Calculated properties

With HSE06 ΔSCF on r2SCAN geometries, we obtain for a Ga atom (neighbours O at 1.90, 1.97, 2.00, 2.00, 2.03 and 2.03 Å; nearest metal In at 2.87 Å) in a-InGaO (In:Ga = 2:1) (pristine, quenched model 3) (remark: not checked against measurements; a learned potential made the glass) a Ga 2p core-level binding energy shift relative to the Ga average in the defect-free film of -0.69 eV.

With r²SCAN, we obtain for Ti_{Ga}-Zn_{Ga} in monoclinic Ga₂O₃ (energetically preferred configuration in each charge state) (remark: not checked against measurements) a relaxation volume of the defect with charge 0 of 4.7 Å^3, a slope of the defect formation energy versus biaxial strain in the (001) plane (tensile positive) for charge state 0 of -73 meV/% and a dE_f/dε (uniaxial stress ∥ [100], tensile ε > 0, q = 0) of -16 meV/%.

With r2SCAN+rVV10, we obtain for the etch step (*N)2(*NH)Si(OH) + HF(g) + NH3(g) → (*N)2SiF(OH)···*NH2 + NH3(g) (HF adding across the Si-N back bond (to *NH), with NH3 as the proton's relay) on β-Si3N4(0001) with 6.0 OH and 6.0 NH per nm² (1.50 nm² cell) (remark: this method missed its lab check on barriers; a higher saddle may lie on the way; a lower path may exist; the saddle covers only a later part of the step; the saddle covers only part of the step; the surface is metastable, as it has a lower form) a backward barrier from a reaction intermediate of 0.87 eV.

With G0W0@ωB97X-D3(BJ)//ωB97X-D3(BJ), we obtain for gaseous NiH2 (name: nickel dihydride) (remark: not checked against measurements; a ground state's spin is unsure) a BE of occupied level 1 (levels counted from the highest, degeneracies grouped) of 9.8 eV, a BE of occupied level 2 (levels counted from the highest, degeneracies grouped) of 10.8 eV, a BE of occupied level 3 (levels counted from the highest, degeneracies grouped) of 10.8 eV, a BE of occupied level 4 (levels counted from the highest, degeneracies grouped) of 11.4 eV, a BE of occupied level 5 (levels counted from the highest, degeneracies grouped) of 11.8 eV and a BE of occupied level 6 (levels counted from the highest, degeneracies grouped) of 12.0 eV.